First-principles data

Within HSE, CsRbLi2Mo2O8 (P3) is found to have a ΔE_mix vs. P63 RbLiMoO4 and P63 CsLiMoO4 of 1.233 meV/atom.